First-principles data

formula & symmetry & theory & remark & computed E$_{g}$ [eV] & expt. \\
\hline
τ-MnAl & - & r²SCAN & - & 0.00 & - \\
perovskite SrHfS$_{3}$ & - & HSE06 & - & 2.31 & - \\
cubic CaSiO3 perovskite & Pm-3m & DD-r²SCANH & - & 7.55 & - \\
BaSr$_{6}$O$_{2}$(O$_{2}$)$_{5}$ & C2/m & HSE06 & - & 4.83 & - \\
CdTeO$_{4}$ & P2$_{1}$/c & HSE06 & - & 2.14 & - \\
PtSbP & Pbca & HSE06+D3 & - & 0.94 & - \\
LaRu$_{2}$B$_{2}$ & Fddd & GGA-PBE & - & 0.00 & - \\
Sm$_{2}$Ti$_{2}$O$_{7}$ & Fd$\bar{3}$m & r²SCAN & 4f levels left out & 3.29 & optical gap = 3.8 eV (pyrochlore, powder, 298 K, direct, UV-visible absorption Tauc plot) \\
BaAgP & P63/mmc & GGA-PBE & - & 0.18 & - \\
LuScAl2O6 & Pmn21 & GW (G₀W₀@r²SCAN) & - & 7.93 & - \\
Zr$_{2}$AlGeBi$_{2}$ & P$\bar{4}$m2 & r²SCAN & - & 0.00 & - \\
GdS & Fm-3m & r²SCAN & - & 0.00 & - \\
Sr2GaTaO6 & I4/m & HSE06 & - & 5.69 & - \\
ThURhPt$_{3}$ & P$\bar{4}$m2 & r²SCAN & - & 0.00 & - \\
Rb$_{2}$MgCl$_{4}$ & I4/mmm & DD-RSH-CAM with spin-orbit coupling & - & 8.60 & - \\
SrLu2O4 & Pnma & HSE06 & - & 5.29 & - \\
Mg2HfZrAs4 & I-4m2 & r²SCAN & - & 0.00 & - \\
Nb$_{2}$MoO$_{6}$(SeO$_{3}$)$_{2}$ & C2 & HSE06+D3 & - & 3.33 & - \\
KTlBr$_{2}$ & R$\bar{3}$m & HSE06 & - & 4.11 & - \\
LaTeCl & P4/nmm & r²SCAN & - & 0.98 & - \\
HgTeO$_{2}$F$_{4}$ & P$\bar{1}$ & HSE06 & - & 4.00 & - \\
GeO & Pnma & HSE06 & - & 2.01 & - \\
Sr$_{2}$Ca$_{9}$O$_{11}$ & P$\bar{1}$ & r²SCAN & - & 4.11 & - \\
In(OH)$_{2}$F & Cc & HSE06 & - & 4.69 & - \\